With HSE06 ΔSCF on r²SCAN+rVV10 geometries, we obtain for a C atom (in a molecule with no bond to the surface; bonded to 3 H and N; one of 4 alike) of intact adsorbed W(NtBu)2(NMe2)2 on TMS-functionalized α-cristobalite SiO₂(101) with 2.4 O-TMS and 2.4 OH per nm² (adsorbed at a surface density of 0.61 × 10¹⁴ per cm²) (remark: not checked against measurements; one of several forms of this termination) a C 1s XPS binding-energy shift relative to the C with 3 H neighbours and one N neighbour in gas-phase W(NtBu)2(NMe2)2 of -0.91 eV.